We ran r2SCAN meta-GGA on a neutral N vacancy in NbRe5N3 (space group P63mc) (N-rich) and found that its formation enthalpy is 0.32 eV.